Computed values

| Compound | Symmetry | Case | Functional | Formation energy [eV] |
|---|---|---|---|---|
| SnGe3 | P-4m2 | neutral Sn vacancy, 32-atom cell, Sn-rich | DFT-PBE | 2.13 |